Computed values

Q: What does DFT-r2SCAN give for an O atom (neighbours Ga at 1.86 Å (which has 5 O), In at 2.10 Å (5 O), In at 2.10 Å (5 O); 2.57 Å from the defect) at an O vacancy (charge 0; the missing O was bonded to 3 In and 1 Zn; nearest metals In at 1.4 Å, In at 2.0 Å, In at 2.7 Å, Zn at 2.7 Å and Ga at 3.1 Å) in amorphous InGaZnO₄ cooled from the melt at 3 K/ps (remark: such values missed their lab check; a learned potential made the glass; it may ionize in a larger cell)?
A: The quadrupole coupling C_Q of ¹⁷O is 5.67 MHz and the field-gradient asymmetry η is 0.18.